DFT results

Formula  Space group  Method  Elastic shear modulus [GPa]  E [GPa]  Poisson's ratio σ  Crystal density [g/cm³]  Bulk modulus (K) [GPa]  Universal anisotropy factor AU  observed
Al2Ga3P3S3  Pmm2  DFT-r2SCAN  35.4  88.7  0.25  3.22  59.1  1.1  -
CuNiCoS4  Imma  DFT-r2SCAN  52.2  137  0.31  4.83  119  0.02  -
S4Sc8Se3  C2/m  DFT-r2SCAN  46.7  119  0.27  4.07  87.6  1.2  -
AlInMgZr  Pmmm  DFT-r2SCAN  63.6  153  0.20  5.39  86.4  0.06  -
CuSn(NH3)2(OH)6  P-1  r2SCAN+rVV10  17.4  45.8  0.32  3.18  40.5  3.2  -
Er3Ga8Rh3  Immm  DFT-r2SCAN  54.0  139  0.29  9.27  108  0.22  -
In2Ga7  P-31m  DFT-r2SCAN  13.4  37.0  0.38  6.46  50.4  11  -
BMoNi  Pnma  DFT-r2SCAN  164  418  0.28  8.98  310  0.26  -
Bi2BrO4Y  P4/mmm  DFT-r2SCAN  41.7  106  0.26  7.76  66.4  1.6  -
CaZnAl  Pnma  DFT-r2SCAN  35.4  86.8  0.23  3.42  52.7  0.50  -
Ge2Sr5  C2/c  DFT-r2SCAN  14.1  35.1  0.25  3.64  23.2  0.59  -
La2PdSb2  P63mc  r2SCAN+rVV10  33.5  87.1  0.30  7.18  70.8  0.34  -
Cd3Cl2O2  P21/c  DFT-r2SCAN  22.6  61.5  0.36  5.64  74.3  0.25  -
AgMnO4  P21/c  DFT-r2SCAN  12.4  33.3  0.34  4.66  33.0  1.5  density = 4.49 g/cm³ (298 K)
Cr2P  P-62m  DFT-r2SCAN  77.3  187  0.21  5.66  104  0.11  -
C10H7F2N3O  P-1  r2SCAN+rVV10  5.0  13.4  0.35  1.65  13.4  7.1  -